DFT results

amorphous InGaZnO4 of low density (5.53 g/cm³), O atom (bonded to 1 In, 1 Ga and 1 Zn; 3.12 Å from the defect) at interstitial H (charge -1; as a hydroxyl; nearest metals Ga at 2.4 Å, In at 2.6 Å, In at 2.7 Å, Ga at 2.7 Å and Ga at 2.9 Å) | LAK on r2SCAN geometries (remark: such values missed their lab check; a learned potential made the glass; metals trap two of the electrons, and in HSE06 such forms are almost never as stable as charge +1) | C_Q(¹⁷O) -4.49 MHz